Computed values

We ran DFT-LDA on cubic boron nitride (uniaxial [111] strain of +1.2%) and found that its calculated VBM–CBM gap is 4.41 eV. In experiments on unstrained BN (cubic, F-43m), the band gap is 6.0 eV (uncertainty 0.5 eV, X-ray emission spectra).

When SrIn₂H₂ (P3̄m1, no. 164) is calculated with PET-OMat-S (machine-learned potential), the c44 is 22.55 GPa, the Poisson's ratio (Hill) is 0.229, the longitudinal wave speed c_L in a polycrystal is 3.475 km s⁻¹, the transverse elastic wave velocity in the polycrystal is 2.061 km s⁻¹ and the Debye temperature from elastic constants is 251.1 K.